When the reaction Al(N(CH3)2)3* → Al(N(CH3)2)2* + N(CH3)2* on Al/Ni-terminated NiAl(110) precovered with 2.4 acac per nm² (1.64 nm² cell, acac: acetylacetonate) is calculated with RPBE//rev-vdW-DF2, the transition-state energy relative to the gas-phase reactant is 4.58 eV and the ΔE_TS relative to the clean surface (gas-phase reference for both) is 4.69 eV. We ran optB88-vdW//rev-vdW-DF2 on the elementary step MoO2Cl2* → MoOCl2* + O* on CO-covered Mo(110) with 7.1 preadsorbed CO per nm² (slab cell with a surface area of 1.12 nm²) (remark: the same calculation in rev-vdW-DF2 missed its lab check on clean surfaces' barriers) and found that its transition-state energy relative to the gas-phase reactant is -3.53 eV and its ΔE_TS relative to the clean surface (gas-phase reference for both) is 1.18 eV.